orthorhombic GeS(100) covered by tetragonal CuAl2(110) | r2SCAN+rVV10 | minimum interfacial distance 2.42 Å | potential step due to the interface dipole 0.17 eV
Pm-3m ErMg(100) on R-3m LaCuO2(01-12) | r2SCAN+rVV10 | minimum interfacial distance 2.10 Å | potential step due to the interface dipole 1.06 eV
tetragonal LaOF(100) covered by monoclinic HfTe3(001) | r2SCAN+rVV10 | minimum interfacial distance 3.67 Å | potential step due to the interface dipole 0.19 eV
Pm-3m MgAu(110) on F-43m AgI(110) | r2SCAN+rVV10 | minimum interfacial distance 2.77 Å | potential step due to the interface dipole -0.50 eV
tetragonal PbTiO3(210) covered by hexagonal LiO(10-10) | r2SCAN+rVV10 | minimum interfacial distance 1.75 Å | potential step due to the interface dipole -2.23 eV
P63/mmc Mg(10-10) on P63mc GaN(10-10) | r2SCAN+rVV10 | minimum interfacial distance 2.01 Å | potential step due to the interface dipole -1.22 eV
tetragonal HfO2(101) covered by orthorhombic Mo2C(101) | r2SCAN+rVV10 | minimum interfacial distance 2.09 Å | potential step due to the interface dipole -0.36 eV
cubic CaSe(100) covered by cubic TiN(100) | r2SCAN+rVV10 | minimum interfacial distance 3.04 Å | potential step due to the interface dipole 0.38 eV
SiO2(100) (I-42d) covered by X1-La2SiO5(10-1) | r2SCAN+rVV10 | minimum interfacial distance 1.62 Å
rhombohedral SmSI(0001) covered by cubic PtSn2(111) | r2SCAN+rVV10 | minimum interfacial distance 3.93 Å | potential step due to the interface dipole 0.22 eV
rhombohedral In5Cl9(10-11) covered by hexagonal Hf2S(0001) | r2SCAN+rVV10 | minimum interfacial distance 2.54 Å | potential step due to the interface dipole 0.68 eV
rhombohedral CuRhO2(10-14) covered by hexagonal Ti5Si3(10-11) | r2SCAN+rVV10 | minimum interfacial distance 1.70 Å
P63/mmc Ti(10-10) on P2/c YTaO4(010) | r2SCAN+rVV10 | minimum interfacial distance 2.00 Å | potential step due to the interface dipole -0.39 eV
orthorhombic BiF3(010) covered by cubic HoTl(110) | r2SCAN+rVV10 | minimum interfacial distance 2.12 Å | potential step due to the interface dipole -0.32 eV
cubic ZnSe(110) covered by monoclinic Pt3Si(10-1) | r2SCAN+rVV10 | minimum interfacial distance 2.32 Å | potential step due to the interface dipole 0.30 eV
hexagonal BN(0001) covered by tetragonal CoPt(100) | r2SCAN+rVV10 | minimum interfacial distance 2.50 Å | potential step due to the interface dipole 1.35 eV
orthorhombic AlGaN2(100) [wurtzite (11-20)] covered by anti-ThCr2Si2-type Gd2BiO2(101) | r2SCAN+rVV10 | minimum interfacial distance 1.76 Å | potential step due to the interface dipole -1.29 eV
cubic MgTe2(100) covered by trigonal Ti2O(10-10) | r2SCAN+rVV10 | minimum interfacial distance 2.58 Å | potential step due to the interface dipole -0.06 eV
monoclinic Ag2ZnSiO4(010) covered by CsCl-type TbZn(100) | r2SCAN+rVV10 | minimum interfacial distance 2.06 Å | potential step due to the interface dipole -1.73 eV
cubic BaO(100) covered by tetragonal Sn(100) | r2SCAN+rVV10 | minimum interfacial distance 2.05 Å | potential step due to the interface dipole 1.74 eV
orthorhombic PbZrO3(001) covered by rhombohedral Ni3Se2(10-11) | r2SCAN+rVV10 | minimum interfacial distance 2.00 Å | potential step due to the interface dipole 0.96 eV
orthorhombic CuSbS2(001) covered by tetragonal VNi3(101) | r2SCAN+rVV10 | minimum interfacial distance 2.13 Å | potential step due to the interface dipole -1.05 eV
Im-3m Nb(100) on Pnma Sr3SiO(010) | r2SCAN+rVV10 | minimum interfacial distance 2.15 Å | potential step due to the interface dipole 1.80 eV
spinel Co3O4(111) covered by delafossite PtCoO2(0001) | r2SCAN+rVV10 | minimum interfacial distance 2.08 Å
Pm-3m ThRh3(111) on C2/c Nb2O5(100) | r2SCAN+rVV10 | minimum interfacial distance 2.22 Å | potential step due to the interface dipole -1.35 eV
SiO2(001) (I-42d) covered by rhombohedral AlF3(01-12) | r2SCAN+rVV10 | minimum interfacial distance 1.67 Å | potential step due to the interface dipole 0.69 eV
cubic BeSe(110) covered by B2 HoMg(110) | r2SCAN+rVV10 | minimum interfacial distance 2.79 Å | potential step due to the interface dipole -0.10 eV
scheelite-type HfGeO4(001) covered by orthorhombic TiSi(210) | r2SCAN+rVV10 | minimum interfacial distance 2.01 Å | potential step due to the interface dipole 0.27 eV
hexagonal InN(11-20) covered by B2 ErMg(100) | r2SCAN+rVV10 | minimum interfacial distance 2.09 Å | potential step due to the interface dipole -1.41 eV
tetragonal TeO2(110) covered by orthorhombic NiGe(101) | r2SCAN+rVV10 | minimum interfacial distance 1.83 Å | potential step due to the interface dipole 0.22 eV
cubic BaS(100) covered by tetragonal CuAl2(101) | r2SCAN+rVV10 | minimum interfacial distance 2.25 Å | potential step due to the interface dipole 2.38 eV
Fm-3m Ni(100) on P4/nmm SnO(001) | r2SCAN+rVV10 | minimum interfacial distance 2.51 Å | potential step due to the interface dipole 1.12 eV